Computed values

TiSnPtS$_6$ (R3), +2.4% biaxial strain in the (0001) plane, other dimensions held
functional: r²SCAN+D3(BJ)
remark: doubtful: the cells may differ in a second way, such as a distortion that only some of them made, so their differences needn't come from the stated change
lowest optical phonon at the zone centre (negative if imaginary): 52.11 cm⁻¹

Rh$_2$Ru (Immm)
functional: PBEsol
bulk modulus: 315 GPa

TaRu$_3$ (P6$_3$/mmc)
functional: r2SCAN
lowest optical phonon at the zone centre (negative if imaginary): 48.29 cm⁻¹

TlMgInI2Br4 (C2)
functional: TM
mean electron mass: 0.80 electron masses

Na$_2$Ag$_2$TiSe$_4$ (C222)
functional: r²SCAN+rVV10
volume: 25.5 Å³ per atom

ZrGe (Cmcm)
functional: r2SCAN
energy of formation: -0.87 eV per atom

Sc$_3$ZrO (Pm$\bar{3}$m)
functional: HSE06
density of states within about 0.2 eV of the Fermi level: 1.006 states/eV per atom

Li2MgCdSb2 (P-4m2)
functional: PBEsol on HSE06 bands+SOC
electron mobility at 300 K (mean over directions): 237.8 cm²/(V s)
electron mobility at 300 K (in the basal plane): 253.8 cm²/(V s)
electron mobility at 300 K (along c): 205.8 cm²/(V s)
hole mobility at 300 K (mean over directions): 189.2 cm²/(V s)
hole mobility at 300 K (in the basal plane): 197.0 cm²/(V s)
hole mobility at 300 K (along c): 173.7 cm²/(V s)

η-AuSn$_4$ (Ccce), +1.6% biaxial strain in the (010) plane
functional: PBEsol
remark: without LO-TO splitting
top optical phonon: 138 cm⁻¹

Al2InGaNSb3 (Amm2)
functional: r2SCAN
density: 4.655 g/cm³
mean distance to the nearest neighbour: 2.331 Å
lattice constant a: 4.365 Å
lattice constant b: 7.161 Å
lattice constant c: 14.10 Å
mean distance from the N site to its 4 nearest neighbours: 2.108 Å

Sr$_2$AuP (Fm$\bar{3}$m)
functional: r2SCAN
volume: 26.5 Å³ per atom

Ta4CoP (I422)
functional: r2SCAN
remark: doubtful
resistivity from phonons at 300 K (in the basal plane): 93.26 μΩ cm
resistivity from phonons at 300 K (along c): 60.33 μΩ cm
electron-phonon coupling constant λ: 0.202
electrons' mean free path at 300 K: 7.120 nm

Ag$_2$TeI$_6$ (R$\bar{3}$)
functional: rVV10
calculated smallest direct gap: 1.141 eV

Sn$_2$GeSiO$_8$ (C2/m)
functional: BEEF-vdW
energy of formation: -1.80 eV per atom

TiZr2Zn3 (P4/mmm)
functional: PET-OMat-S (machine-learned potential)
bulk modulus: 106 GPa

AgGaSnS4 (I-4)
functional: HSE06
remark: doubtful
hole mass (harmonic mean over directions): 0.562 m_e